DFT results

Boltzmann equation in PET-OMat, on a structure that the potential relaxed and DFT didn't predicts that Lu2CrSbO7 in C2/c, monoclinic (temperature: 300) (remark: without scattering by spins) has a phononic thermal conductivity κph parallel to the crystallographic b axis at 300 K from the BTE with a machine learning potential (MLP) of 2.28 W/(m·K) and a lattice thermal conductivity along the c axis at 300 K (BTE, MLIP) of 2.61 W/(m·K).